DFT results

[DFT-r2SCAN] HfN in Fm-3m, cubic, Mn diffusion via vacancies, occupying the N lattice site, associated with a missing N atom: Bader charge of Mn (at the transition state) = -1.39 e, magnetic moment of Mn (at the transition state) = 0.0 μB, relaxation volume (at the transition state) = 17.5 Å³, shortest Mn-N distance (at the transition state) = 1.87 Å, shortest Mn-Hf distance (at the transition state) = 2.31 Å
[DFT-r2SCAN] Ta in Im-3m, Mn migration by the interstitial mechanism: Bader charge of Mn (in the lowest state) = -1.05 e, magnetic moment of Mn (in the lowest state) = 0.0 μB, relaxation volume (in the lowest state) = 16.8 Å³, shortest Mn-Ta distance (in the lowest state) = 2.19 Å